DFT results

* In3Al2GaN6 (space group Cm): PBE (remark: doubtful: it includes the strain energy of another functional's geometry) excess enthalpy over a mechanical mixture of Cm InGaN2 and Cm InAlN2 -6.343 meV atom⁻¹